{"compound": "C₇H₅P", "space_group": "#7", "system": "under 0.5 GPa", "method": "HISS", "calculated band gap [eV]": 3.8}